| Crystal | Functional | Result |
|---|---|---|
| B6P(0001) [R-3m] covered by YVO4(110) [I41/amd] | r2SCAN+rVV10 | interfacial work of separation 2.50 J/m²; shortest nearest-neighbor distance across the interface 1.44 angstrom; interfacial dipole shift -0.825 eV |
| LaSn3(110) [Pm-3m] covered by ThRh3(110) [Pm-3m] | r2SCAN+rVV10 | interfacial work of separation 3.28 J/m²; shortest nearest-neighbor distance across the interface 2.53 angstrom; Φ(ThRh3) − Φ(LaSn3) 0.0184 eV |
| MoSe2(0001) [P63/mmc] covered by ScAlCO(01-12) [R-3m] | r2SCAN+rVV10 | interfacial work of separation 0.419 J/m²; shortest nearest-neighbor distance across the interface 2.66 angstrom; interfacial dipole shift -0.655 eV |
| LiZnN(110) [F-43m] covered by SrTiO3(110) [Pm-3m] | r2SCAN+rVV10 | interfacial work of separation 1.32 J/m²; shortest nearest-neighbor distance across the interface 1.76 angstrom; interfacial dipole shift 0.454 eV |